1. TmRh4B4 (space group P42/nmc): DFT-PBE shear modulus G 95.1 GPa, modulus of elasticity in tension 251 GPa